LaCu3Ge [Cm]
functional: PET-OMat-S (machine-learned potential)
incompressibility: 91 GPa

Cd2Zn2SeS3 [C2]
functional: DFT-LDA
hole eff. mass (directional harmonic avg.): 0.263 m0
Hill shear modulus: 25.43 GPa
E_VRH: 68.22 GPa
polycrystalline Poisson's ratio ν (Hill average): 0.341
polycrystalline longitudinal sound velocity: 4.602 km/s

HfZr3Mo6Cr2 [R3m]
functional: r²SCAN
electronic density of states near the Fermi level (within about 0.4 eV): 0.625 states/eV per atom
ω_max(Γ) of the simulation cell: 328.9 1/cm
mixing enthalpy with respect to R-3m Hf2Mo3Cr and R-3m Zr2Mo3Cr: -0.027 meV per atom

TiTa2Mo3 [Cmm2]
functional: HSE
heat of formation: 0.00 eV per atom

Y2Ru3Ni [R-3m], on the lattice of Sc2Ru3Ni
functional: LAK
theoretical E_gap: 0.00 eV

V2CuC [R3m]
functional: GGA-PBEsol
C13: 129.1 GPa
C33: 283.6 GPa
C44: 37.78 GPa
Drude ħω_p (rms average over x, y and z): 4.018 eV
ħω_p,ab: 4.092 eV
Drude plasma energy ħω_p along the c axis: 3.865 eV

Mn3ZnN antiperovskite
functional: HSE
electronic density of states near the Fermi level (within about 0.2 eV): 0.321 states/eV per atom
DOS spin polarization near EF: -11.82 %
maximum site-projected spin moment: 3.709 μB
lab value: ordered moment 1 μB (cubic, for Mn, 4.2 K, Mn II site)

PdAu2AgIn [P3m1]
functional: r²SCAN
min. optical phonon freq. at Γ (imag. as negative): 63.26 1/cm

InGa2Sb3 [I-4m2], at 2 GPa
functional: HSE
theoretical minimum vertical band gap: 0.742 eV

ScAlTe3 [P21/m]
functional: SCAN
remark: doubtful: it includes the strain energy of another functional's geometry
heat of formation: -0.86 eV per atom

Sn2PtS3Se3 [Cm], +1% biaxial strain in the (001) plane
functional: DD-r2SCANH
theoretical minimum vertical band gap: 1.900 eV

Cs3KAu2AsP [Pm], -2% biaxial strain in the (001) plane
functional: GGA-PBEsol
remark: doubtful
mean high-frequency relative permittivity: 7.641
n_avg (long-wavelength limit, mean over directions): 2.764

TaPt5 [C2/m], -3% biaxial strain in the (001) plane
functional: GGA-PBEsol
remark: without LO-TO splitting
highest Γ-point phonon frequency: 200 1/cm

KSrAs [F-43m]
functional: SevenNet-l3i5 (machine-learned potential)
min. optical phonon freq. at Γ (imag. as negative): 103.9 1/cm

CsAuSe3 [C2/c], +3.6% shear strain between [001] and [010]
functional: GGA-PBEsol
remark: doubtful
ε(0): 12.1

Pt2Cu3 [C2/m]
functional: MACE-MPA-0 (machine-learned potential)
Hill shear modulus: 52.52 GPa
E_VRH: 142.9 GPa
polycrystalline Poisson's ratio ν (Hill average): 0.361
polycrystalline longitudinal sound velocity: 4.115 km/s
isotropic aggregate VS: 1.921 km/s
Debye temperature from elastic constants: 270.1 K

Mg2Al [P63/mmc]
functional: GGA-PBEsol
intrinsic resistivity at 300 K: 6.7 μΩ cm

NbIrPb [F-43m]
functional: PET-MAD-S 1.6 (machine-learned potential)
polycrystalline longitudinal sound velocity: 4.304 km/s
isotropic aggregate VS: 2.143 km/s
Debye temperature from elastic constants: 260.4 K

Nb3W [Pm-3n], +2.25% shear strain between [001] and [110]
functional: PET-OMat-S (machine-learned potential)
remark: without LO-TO splitting
highest Γ-point phonon frequency: 297 1/cm

BaSrCdF6 [Imm2]
functional: G0W0+BSE
binding energy Eb of the lowest-energy direct exciton: 1.589 eV
E_opt (first bright exciton): 6.843 eV
refractive index at 589 nm including excitonic effects: 1.556

KInS2 [R3m]
functional: GGA-PBEsol
C33: 90.30 GPa
C44: 22.38 GPa
polycrystalline Poisson's ratio ν (Hill average): 0.276
polycrystalline longitudinal sound velocity: 4.612 km/s
isotropic aggregate VS: 2.565 km/s
Debye temperature from elastic constants: 296.7 K

kesterite-type Cu2ZnGeTe4
functional: DFT-LDA
remark: without LO-TO splitting
highest Γ-point phonon frequency: 214 1/cm

Ca4Al3GaO10 [C2/m]
functional: HSE
ω_max(Γ) of the simulation cell: 818.3 1/cm
mixing enthalpy with respect to Fmmm Ca2Al2O5 and Fmmm Ca2Ga2O5: 6.063 meV per atom

Ag2LiGaF6 [Fm-3m]
functional: SevenNet-0 (machine-learned potential)
min. optical phonon freq. at Γ (imag. as negative): -101.5 1/cm